Calculated properties

CdIn2Se4 (cadmium indium selenide) (I-42m, #121) by HSE06 hybrid DFT -> calculated E_g 1.73 eV [experiment: CdIn2Se4 (α, P-42m): band gap = 1.61 eV (83 K, indirect, photoconductivity)]
potassium zinc neptunium oxide K2ZnNp3O12 (C2/m, #12) by r2SCAN meta-GGA -> conduction-band effective mass along b 21 m_e
La4GeAs2 (I-42d, #122) by r²SCAN+rVV10 -> mean atoms-in-molecules (AIM) basin volume for La 24.3 Å³, mean atoms-in-molecules (AIM) basin volume for Ge 33.7 Å³, mean atoms-in-molecules (AIM) basin volume for As 32.9 Å³
C4H4O2 (P2_1, #4) by r²SCAN+rVV10 shifted to the HSE06 gap -> photon energy at which the direct absorption coefficient reaches 1 μm⁻¹ 5.32 eV, calculated absorption threshold measured from the band-gap energy 0.38 eV, photon energy at which the direct absorption coefficient reaches 10 μm⁻¹ 5.49 eV, direct-transition absorption coefficient α(589 nm) 0.00 per μm, limiting efficiency of a 0.5-micrometre-thick solar cell based on the direct absorption spectrum 0.0 %
LaPd2Al3 (P6/mmm) by r2SCAN meta-GGA -> 11 component of the elastic stiffness tensor in Voigt notation 179 GPa, 12 component of the elastic stiffness tensor in Voigt notation 70.2 GPa, 13 component of the elastic stiffness tensor in Voigt notation 77.6 GPa, 33 component of the elastic stiffness tensor in Voigt notation 213 GPa, 44 component of the elastic stiffness tensor in Voigt notation 57.2 GPa
Mg2Pd3Sb2 (R3m) by r2SCAN meta-GGA -> unscreened Drude ħω_p 5.25 eV, minimum unscreened ħω_p over polarizations 5.17 eV, lowest plasmon energy ħω_pl 14.79 eV, solar absorptance α_s (opaque) 44 %, T_vis of a 10 nm film 44 %, bandwidth of hyperbolic dispersion 0.00 eV
V6CrMn intermetallic (Amm2, #38) by r2SCAN meta-GGA -> mean Bader effective charge Q_B of V 0.25 e, mean Bader effective charge Q_B of Cr -0.56 e, mean Bader effective charge Q_B of Mn -0.95 e
calcium gadolinium oxide CaGd4O7 (P-1, #2) by r²SCAN shifted to the HSE06 gap -> photon energy at which the direct absorption coefficient reaches 1 μm⁻¹ 5.51 eV, calculated absorption threshold measured from the band-gap energy 0.21 eV, photon energy at which the direct absorption coefficient reaches 10 μm⁻¹ 6.01 eV, direct-transition absorption coefficient α(589 nm) 0.00 per μm, limiting efficiency of a 0.5-micrometre-thick solar cell based on the direct absorption spectrum 0.0 %
Sc3PdO (I4/mcm) by r2SCAN meta-GGA -> wavelength of the reflectance dip 400 nm, minimum reflectance of the dip 37 %
Zn3Sn intermetallic (P-1, #2) by r2SCAN meta-GGA -> reflectance at a wavelength of 450 nm 70 %, reflectance at a wavelength of 550 nm 68 %, reflectance at a wavelength of 633 nm 68 %, reflectance at a wavelength of 650 nm 68 %
Ni2Ge3 (Pnma) by r2SCAN meta-GGA -> unscreened Drude ħω_p 3.92 eV, minimum unscreened ħω_p over polarizations 1.94 eV, lowest plasmon energy ħω_pl 18.53 eV, solar absorptance α_s (opaque) 40 %, T_vis of a 10 nm film 17 %, bandwidth of hyperbolic dispersion 0.04 eV
tungsten molybdenum silicide WMo4Si3 (I4/mcm, #140) by r2SCAN meta-GGA -> Si–Si nearest-neighbor distance 2.47 Å, W–W nearest-neighbor distance 2.47 Å, NN Mo–Si separation 2.52 Å
RbLiTeCl6 (P312) by r²SCAN+rVV10 -> distance to the convex hull 42 meV/atom, cohesive energy per atom 2.86 eV per atom, density 2.65 g/cm^3, formation energy E_f calculated with spin–orbit coupling (SOC) -1.426 eV per atom
Y4MnOS6 (P6_3mc, #186) by r2SCAN meta-GGA -> electron effective mass in the ab plane 3.0 m_e, electron effective mass along [001] 1.6 m_e
lanthanum palladium tin antimonide LaPd2SnSb (P4/nmm, #129) by r2SCAN meta-GGA -> number of 5s electrons per tin atom in filled states 1.4, mean energy of the filled tin 5s states measured from the Fermi level -7.69 eV, number of 5p electrons per tin atom in filled states 2.8, mean energy of the filled tin 5p states measured from the Fermi level -2.66 eV, number of 5s electrons per antimony atom in filled states 1.6, mean energy of the filled antimony 5s states measured from the Fermi level -9.67 eV
copper nickel fluoride CuNiF4 (Cmmm, #65) by r²SCAN+U -> linear pressure coefficient of E_g -0.9 meV/GPa, calculated derivative of the band gap with respect to ln V 0.12 eV, calculated volume deformation potential of the minimum direct band gap 0.11 eV, d(log moment)/d(log volume) 0.07, B 128 GPa